Simulation summary

An O atom (bonded to 4 In; 3.41 Å from the defect) at an O vacancy holding two H (charge 0; as two H on metals; the missing O was bonded to 3 In; nearest metals In at 2.2 Å, In at 2.3 Å, In at 2.4 Å, In at 3.2 Å and In at 3.2 Å) in amorphous In2O3 was studied in r²SCAN (remark: not checked against measurements; a learned potential made the glass; with the core hole its sign may differ), where its O 1s XPS binding energy shift (initial-state approximation) referenced to the mean of all O sites in the defect-free film equals -0.01 eV and its initial-state chemical shift of the O 1s XPS binding energy from the same atom's defect-free value equals -0.13 eV.
Within RPBE//rev-vdW-DF2, the reaction Ni(tmeda)Cl2* → Ni(CH3N(CH2)CH2CH2N(CH3)CH3)Cl2* + H* on Ni/Si-terminated NiSi(111) precovered with 2.6 H per nm² (1.54 nm² cell, tmeda: tetramethylethylenediamine) (remark: an adsorbed state may be short-lived; only an estimate, as no saddle converged; may be bound too weakly, as this method favours another spin) is found to have an activation energy from the adsorbed reactant of 2.45 eV.
Those unreacted O-H bonds that were held in place (5 per cell) around the step O-HfCl3* + H2S → O-HfCl2(SH)* + HCl (earlier: HfCl4 binds at O-H and loses Cl as HCl) on alpha-cristobalite SiO2 (101) surface carrying 4.9 × 10¹⁴ single silanols/cm² (1.6 nm² cell) was studied in finite-field PBEsol (remark: not checked against measurements; each bond is taken as a local mode), where its sum of the infrared intensities of their stretching vibrations before the step, for light polarized along the surface normal equals 162 km/mol.
An O atom (bonded to 3 Ga; 3.97 Å from the defect) at interstitial H (charge -1; as H on metal; nearest metals Ga at 1.6 Å, Ga at 2.0 Å, Ga at 2.7 Å, Ga at 2.9 Å and Ga at 2.9 Å) in glassy Ga2O3 was studied in r²SCAN (remark: such values missed their lab check; a learned potential made the glass; usually not the lowest form at this charge), where its ¹⁷O quadrupolar coupling constant C_Q equals 5.63 MHz and its ηQ equals 0.36.
Within r²SCAN, Si on Ge's site next to interstitial O in diamond-cubic Ge (Fd-3m) (at the measured lattice, charge 0, Cs symmetry, atom: the defect's Si, with 1 O and 3 Ge as neighbours) is found to have a single-atom spring constant k_max along the stiffest direction with all other atoms clamped of 35.5 eV/Å², an intermediate principal value of the onsite force-constant tensor Φii (all other atoms clamped) of 14.8 eV/Å² and an on-site IFC (softest axis, other atoms fixed) of 13.9 eV/Å².
a shorted FeCAP made of (001)-oriented Pca21 ZrO2 and W(110) electrodes (8 cation planes thick, bcc W strained to fit the film, abrupt single-domain model, polarization counted from cubic fluorite, with 1/2 O removed and 1/2 N added for each outermost cation at its top interface, polarized toward the top interface, at the interface that the polarization points away from) was studied in r²SCAN+rVV10 (remark: not checked against measurements), where its surface density of contacts between the film's O and the electrode's W equals 17.5 per nm², its smallest interatomic separation between film-side O and electrode-side W equals 2.04 Å, its mean contact distance between the film's oxygen and the electrode's tungsten atoms equals 2.16 Å, its surface density of contacts between the film's Zr and the electrode's W equals 28.8 per nm², its smallest interatomic separation between film-side Zr and electrode-side W equals 2.97 Å and its mean contact distance between the film's zirconium and the electrode's tungsten atoms equals 3.44 Å.
The point defect Pd(W) in monoclinic O3W (#14) was studied in HSE06 (remark: less sure for a partly filled d or f shell; the host's gap is unsure), where its transition level (+/2−) above Ev equals 1.41 eV, its transition level (+/2−) below Ec equals 1.75 eV, its triple acceptor level (2−/3−) above Ev equals 2.27 eV and its triple acceptor level (2−/3−) below Ec equals 0.90 eV.
Within HSE06, the Ge(Si)–Hf(Si) center in beta-N4Si3 (#176) (charge -1, spin 1/2, about C1 symmetry, nucleus: Si with 4 N at 1.65 to 1.74 Å, 3.09 Å from the atom with the most spin) (remark: this charge is never the stable one; the isotropic part lacks core polarization) is found to have a ²⁹Si HFC Axx (principal value of smallest magnitude) of -53.3 MHz, a ²⁹Si principal hyperfine coupling constant (intermediate in magnitude) of -53.5 MHz and a ²⁹Si A-tensor eigenvalue of greatest magnitude of -62.2 MHz.
Within HSE06 ΔSCF on r²SCAN+rVV10 geometries, a surface Ti atom (bonded to 6 O; 1.5 Å below the adsorbate-free surface's top heavy atom) beside intact adsorbed SiCl4 on hydroxylated anatase TiO2(001) slab with 4.7 terminally bound OH per nm² of surface (coverage 0.78 per nm²) (remark: its lab check passed, but had no case like this; the real surface's full reconstruction is left out; its calibration, in a metal, may not carry over; less sure, as electrons probably drifted into a level that the hole pulls down; less sure for a transition metal in a compound) is found to have a binding energy Eb of the titanium 2p3/2 level with respect to the vacuum level of the surface without adsorbates (calibrated to one measured line) of 463.65 eV.
Within rev-vdW-DF2, gaseous Fe(tBu-dad)2 (from the crystal with space group Pnma, 4 formula units per primitive cell) is found to have a total dipole moment of 0.24 D and a mean Fe–N bond distance of 1.883 Å.
Within r²SCAN, Fe migration by the vacancy mechanism in IrSi (Pnma) (on Ir's site, paired with a vacancy of Ir, axes b < a < c, rich limits set by the pure elements or spontaneous vacancies, ignoring other compounds) (remark: this method missed its lab check; an upper bound; diffusion in real samples may be far faster) is found to have an Ir-rich activation energy for diffusion via equilibrium vacancies of 4.78 eV and a Si-rich activation energy for diffusion via equilibrium vacancies of 3.32 eV.
Within RPBE//rev-vdW-DF2, the elementary step CH3OH* + Cl* ⟶ CH3O* + HCl* on Cl-precovered Mo(110) at 5.3 Cl per nm² (1.12 nm² cell) (remark: an adsorbed state may be short-lived; the layer rearranges into a higher form than its reference, and a lower one may exist) is found to have an Ea,rev (from separately adsorbed products) of 0.19 eV.
Within rev-vdW-DF2 with HSE06 band edges, the point defect Au(i) in bixbyite O3Sc2 (with the pure elements as reservoirs) (remark: a lower state may be missing; not checked against measurements) is found to have a defect formation enthalpy with the Fermi energy at midgap of 5.52 eV and a preferred defect charge q with the electron chemical potential at mid-gap of 1 e.
Vanadium diffusing by the vacancy mechanism in cubic AlNi (#221) (on Al's site, paired with a vacancy of Al) was studied in PBEsol on r²SCAN geometries (remark: the same calculation in r2SCAN missed its lab check), where its Q at fixed vacancy concentration equals 2.25 eV.
Within LAK on r²SCAN geometries, a Zn atom (bonded to 4 O; 3.56 Å from the defect) at an O vacancy (charge 0; the missing O was bonded to 3 In and 2 Zn; nearest metals Zn at 1.6 Å, In at 1.9 Å, In at 2.4 Å, Zn at 2.4 Å and In at 2.7 Å) in amorphous In-Zn oxide (In:Zn = 1:2) (remark: such values missed their lab check; a learned potential made the glass; includes a lasting rearrangement of the glass) is found to have a ⁶⁷Zn C_Q of -9.1 MHz.
Within r²SCAN, an O monovacancy near the interface of Al2O3-capped, In-terminated InP(001) (0.1 Å into the amorphous Al2O3 from interface 1, the upper cation-terminated (001) face of InP against Al2O3) (remark: one site in one model; a metastable level in HSE06; includes a wider rearrangement of the stack; a lower structure may be missing; the same calculation in HSE06 missed its lab check) is found to have a trap energy ET − EV for the +2/+1 transition, with respect to the InP valence band of 0.21 eV.
A surface F atom (bonded to 3 Hf; 3.6 Å below the adsorbate-free surface's top heavy atom; one of 2 alike) beside intact adsorbed HfI4 on monoclinic HfO2 (-111) surface after fluorination (18.3 × 10¹⁴ F atoms/cm²) (coverage 0.76 per nm²) was studied in PBEsol ΔSCF on r²SCAN+rVV10 geometries (remark: its lab check passed, but had no case like this; the surface is metastable, as it has a lower form; at best metastable, as a reacted form is lower; a bond of the surface opens), where its binding energy Eb of the fluorine 1s level with respect to the vacuum level of the surface without adsorbates (calibrated to one measured line) equals 692.40 eV.
Within ωB97M-V//ωB97X-D3(BJ), gaseous MoCl(NCMe) (name: (acetonitrile)chloromolybdenum) (remark: not checked against measurements; a ground state's spin is unsure; the ion may have a lower form) is found to have an adiabatic electron affinity (AEA) for forming the rearranged anion of 1.50 eV.
The band of the umbrella of CH3 bonded to Si (3 modes per cell) at the reacting site before the step SiMe3* → SiMe2* + Me* (earlier: SiMe3(NMe2) dissociates at its bond to NMe2) on clean (111) surface of iridium (1.0 nm² cell) was studied in rev-vdW-DF2 (remark: not checked against measurements), where its out-of-plane IR intensity per cell equals 2.1 km/mol.
Within r²SCAN, GaN (space group P63mc) doped with 2.7×10²¹ cm⁻³ Y (6.25% of the Ga sublattice) (periodic array of neutral dopants, at the undoped r2SCAN lattice, no spin-orbit coupling) (remark: not checked against measurements) is found to have a ratio of free-carrier concentration in the host bands to dopant concentration of 0.00.
Within r²SCAN, the C(O)–Y(Hf) center in ordered Hf0.5Zr0.5O2 (#7) (an ordered alloy, in its lowest form at each charge) (remark: the pair may not be bound; not checked against measurements) is found to have a relaxation volume (charge state -2, electron reservoir at the VBM) of 13.9 Å³ and a relaxation volume of the defect with charge -2, electron chemical potential at the CBM of 9.7 Å³.
gallium vacancy near the heterointerface of pseudomorphic Al0.25Ga0.75N grown on GaN(0001) (3.6 Å into the GaN from interface 1, the Ga face, (0001), of GaN against Al0.25Ga0.75N, at a site bonded to 4 N, Fermi level at the VBM of GaN, against α-Ga) was studied in HSE06 (remark: one site in one model; the defect moves or rebonds away from this site; a hybrid's energy for a metal is a doubtful reference; not checked against measurements), where its E_f (q = +3) equals 5.26 eV and its E_f (q = +2) equals 6.19 eV.
ferroelectric orthorhombic (Pca2_1) Hf0.5Zr0.5O2(111) sandwiched between short-circuited Ir(111) electrodes (6 cation planes thick, ordered alloy, fcc Ir strained to fit the film, abrupt single-domain model, polarization counted from cubic fluorite, with 1/2 O added and 1/2 H added for each outermost cation at its top interface, polarized toward the top interface) was studied in PBEsol on r²SCAN+rVV10 geometries (remark: not checked against measurements), where its top-interface n-type SBH change from its stoichiometric value equals 0.58 eV.
The Be(B)–C(N) center in c-BN (charge -1, C3v symmetry) was studied in HSE06 at r²SCAN's lattice, where its ⟨d(C–B)⟩ over 3 B neighbors of the defect C equals 1.546 Å and its ⟨d(Be–N)⟩ over 3 N neighbors of the defect Be equals 1.625 Å.
the gas-phase dissociative ionization e⁻ + GeMe2(NMe2) → GeMe2 + NMe2⁺ (rearranged) + 2 e⁻ was studied in r²SCAN-D4//ωB97X-D3(BJ) (remark: not checked against measurements; a structure keeps a stray imaginary mode), where its thermochemical threshold at 0 K equals 8.03 eV.
Cr on Sn's site in rutile SnO2 (P42/mnm) (neutral, 2 unpaired electrons, 1e20 defects/cm³, averaged over directions) was studied in r²SCAN + T-matrix and Boltzmann transport (remark: this method missed its lab check; leaves out scattering by the defect's spin or reorientation), where its lattice thermal conductivity κL at 300 K in the mass-only approximation for defect scattering equals 42.3 W m⁻¹ K⁻¹ and its LTC at 300 K with the defect modelled solely by changes in interatomic force constants equals 41.0 W m⁻¹ K⁻¹.
the reaction Rh(CH2CHCH2)(CO)2* + H* → Rh(CO)2* + CH3CHCH2* on Rh(211) precovered with 11.2 H per nm² (1.07 nm² cell) was studied in optB88-vdW//rev-vdW-DF2 (remark: the same calculation in rev-vdW-DF2 missed its lab check on clean surfaces' barriers; the layer rearranges into a higher form than its reference, and a lower one may exist; the barrier may be too low, as DFT didn't follow the whole path; DFT didn't follow the whole path), where its E_act vs. separately adsorbed reactants equals 0.84 eV.
The Ga(Al)–Va(N) center in AlN (charge +2, spin 1/2, about Cs symmetry, nucleus: Al with 3 N at 1.82 Å, 3.63 Å from the atom with the most spin) was studied in r²SCAN on HSE06 geometries (remark: the isotropic part lacks core polarization), where its ²⁷Al isotropic hyperfine coupling constant equals -5.73 MHz and its ²⁷Al dipolar hyperfine coupling b (A∥ = a_iso + 2b) equals 1.93 MHz.
N_Si + H near the Si4O5N2/Si(001) interface (2.1 Å into the Si from interface 1) was studied in HISS (remark: one site in one model; one charge is only metastable; the passivant doesn't stay bonded at the defect; includes a wider rearrangement of the stack; its depth differs with its charge; the same calculation in HSE06 missed its lab check), where its thermodynamic charge-state transition energy (+2/0) from the top of the silicon valence band equals -0.12 eV and its thermodynamic charge-state transition energy (0/-2) from the top of the silicon valence band equals 2.39 eV.
Within rev-vdW-DF2//r²SCAN+rVV10, the etch step CHF3(g) → CF2 (near the surface, with no covalent bond to it) + F (on 2 Zr) + H (on 1 O) (CHF3 breaking its C-F bond) on bare (001) surface of monoclinic ZrO2 (1.07 nm² cell) (remark: not checked against measurements; the surface is metastable, as it has a lower form) is found to have an adsorption energy E_ads prior to reaction, with negative values for exothermic adsorption of -0.45 eV and a reaction energy with the separated reactants as the zero of energy of -0.19 eV.
Within r²SCAN ΔSCF on r²SCAN+rVV10 geometries, an O atom (bonded to C, and to Al of the surface) of intact adsorbed HCHO on clean (0001)-oriented α-Al2O3 surface (coverage 0.73 per nm²) is found to have a binding energy Eb of the oxygen 1s level with respect to the vacuum level of the surface without adsorbates (calibrated to one measured line) of 536.17 eV, an O 1s binding energy shift relative to the substrate peak of 0.83 eV, an initial-state contribution to the O 1s core-level shift relative to the substrate peak of -0.03 eV and a final-state contribution to the O 1s core-level shift relative to the substrate peak of 0.86 eV.
Within RPBE//r²SCAN+rVV10, the ligand transfer F* + SnCl4 → Cl* + SnFCl3, which hands Cl to a top Mg atom (originally bonded to 5 F) on MgF2(110) (1.58 nm² cell) (remark: not checked against measurements) is found to have an adsorption energy E_ads prior to reaction, with negative values for exothermic adsorption of 0.29 eV, a reaction energy from the separated reactants to the adsorbed products, before desorption of 1.03 eV and a reaction energy from the separated reactants to the separated products, in the surface's lowest form found of 1.41 eV.